{"formula": "isolated Ni adatom at the A-type step (square microfacet) of Al(111)", "xc": "r2SCAN+rVV10", "remark": "this method missed its lab check on metal adatoms; one such structure, met by chance", "adsorption energy relative to the gas-phase atom after incorporation into or restructuring of the surface [eV]": -5.297}
{"formula": "isolated Rh(ads) at step B (triangular microfacet) of Ag(111)", "xc": "r2SCAN+rVV10", "remark": "this method missed its lab check on metal adatoms; one such structure, met by chance", "adsorption energy relative to the gas-phase atom after incorporation into or restructuring of the surface [eV]": -4.399}
{"formula": "single adatom of W on Cu(100) with one quarter of its top-layer sites taken by Ru", "xc": "DFT-PBEsol", "remark": "the same calculation in r2SCAN+rVV10 missed its lab check on metal adatoms; a lower site may have been missed; the added element's arrangement is assumed; one such structure, met by chance", "adsorption energy relative to the gas-phase atom after incorporation into or restructuring of the surface [eV]": -8.281}
{"formula": "single Y adatom on a bare TiO₂ anatase (101) slab", "xc": "r2SCAN+rVV10", "remark": "this method missed its lab check on metal adatoms; a lower site may have been missed; one such structure, met by chance", "adsorption energy relative to the gas-phase atom after incorporation into or restructuring of the surface [eV]": -6.277}
{"formula": "stepped Au(100) surface with a single Hf adatom at a close-packed step", "xc": "r2SCAN+rVV10", "remark": "this method missed its lab check on metal adatoms; one such structure, met by chance", "adsorption energy relative to the gas-phase atom after incorporation into or restructuring of the surface [eV]": -8.445}